Simulation summary

Calculations on Li₄ON₂ in #71 with a learned potential, harmonic, on a structure that the potential relaxed and DFT didn't yield a frequency of the softest zone-centre optic mode with a machine-learning interatomic potential (negative when imaginary) of -135 cm-1, a highest zone-centre mode wavenumber from an ML force field neglecting LO/TO splitting of 1428 cm-1, a lowest vibrational wavenumber among modes that double the unit cell (machine-learned force field, negative when imaginary) of -134 cm-1, a largest imaginary phonon frequency from a machine-learning potential (given as negative, 0 if none) of -135 cm-1 and a highest phonon wavenumber calculated with a machine-learning force field of 1428 cm-1.